crystal; case; functional; remark; log10 of k in 1/s for the activated step at a temperature of 400 °C; log10 of k in 1/s for the activated step at a temperature of 600 °C; log10 of k in 1/s for the activated step at a temperature of 800 °C; log10 of k in 1/s for the activated step at a temperature of 1000 °C
Si(111)-H surface; reaction H* + H* → H2(g) (recombinative desorption) at two neighbouring top atoms (Si-H and Si-H), 1.15 nm² slab cell; transition-state theory on HSE06-D3(BJ)//r2SCAN+rVV10; r2SCAN+rVV10 missed its lab check on barriers; -3.7; 0.3; 2.9; 4.7